Calculated properties

Calculations on the band of the antisymmetric Si-H stretch of SiH3 bonded to Si (2 modes per cell) at the reacting site before the step Si2H5* → SiH* + SiH4(g) (at two bonded surface atoms (Si-Si2H5 and Si-H)) on Si(110) covered with hydrogen except at the reacting site (slab model with a cell area of 1.3 nm²) with DFT (PBEsol) yield a harmonic wavenumber (intensity-weighted mean) of 2152 cm-1.
With r2SCAN+rVV10, we obtain for the band of the rock of NH2 bonded to Hf (one mode per cell) at the reacting site after the step O-HfCl3* + NH3 → O-HfCl2(NH2)* + HCl (earlier: HfCl4 binds at O-H and loses Cl as HCl) on OH-terminated α-cristobalite SiO2(101) with 4.9 single Si-OH groups per nm² (slab model with a cell area of 1.6 nm²) (remark: such values missed their lab check in r2SCAN+rVV10; the product may have lower forms) a harmonic wavenumber of 608 cm-1 and a harmonic wavenumber with D in place of H of 455 cm-1.